DFT results

With r2SCAN, we obtain for Zr2TiAg in P4/mmm a field gradient Vzz (Zr) of -0.81 ×10²¹ V/m², a field gradient's asymmetry (Zr) of 0.00, a quadrupole coupling size (Zr) of 3.45 MHz, a highest NQR line (Zr) of 1.03 MHz, a field gradient Vzz (Ti) of 0.35 ×10²¹ V/m² and a field gradient's asymmetry (Ti) of 0.00.